Computed values

Calculations on tetragonal Cu1 Ge2 Mn1 Th1 (space group P4$_2$/mmc, tetragonal) (transition: Curie) with PBE linear response, Monte Carlo yield a Curie temperature by linear response of 552 K.